MnNi₄(101) surface (I4/m), Ni termination above Ni and Ni | r2SCAN meta-GGA | work function φ 4.4 eV
La2Bi4O9 (C2), (201) surface, ending in O over Bi and O, from the bulk band edges | HSE06 hybrid DFT | CBM depth below vacuum 3.0 eV
monoclinic zirconium dioxide (P2₁/c), Ca_Zr–C_O pair | HSE06 hybrid DFT | metastable transition level (3+/4+) above E_v 3.36 eV | metastable transition level (3+/4+) below E_c 1.84 eV | metastable acceptor level (1-/0) above E_v 3.43 eV | metastable acceptor level (1-/0) below E_c 1.78 eV | metastable triple acceptor level (3-/2-) above E_v 3.78 eV | metastable triple acceptor level (3-/2-) below E_c 1.43 eV
wurtzite zinc oxide, C_Zn center | r2SCAN with HSE06 band edges (remark: further charges may be stable) | donor level (0/1+) below E_c 0.03 eV
RbScCr2O8 (P-3m1), (10-12) surface, ending in O over O and CrO2, from the bulk band edges | r2SCAN meta-GGA | CBM depth below vacuum 5.3 eV
Ba₇O₂₄SrTi₈(110) surface (I4mm), half a plane of O termination above Ba₄Ti₄O₄, from the bulk band edges | r2SCAN meta-GGA | CBM depth below vacuum 4.1 eV
O₈Sr₆Ti (Fm3̄m), Li_Sr center | HSE06 hybrid DFT | transition level (1-/1+) above E_v 1.04 eV | transition level (1-/1+) below E_c 3.70 eV
Ba₂Si₃O₈ (dibarium trisilicate) (P2₁), Cl_O center, 2a site at (0.5, 0.36, 0.71) | DD-RSH-CAM | transition level (1-/1+) above E_v 5.34 eV | transition level (1-/1+) below E_c 3.42 eV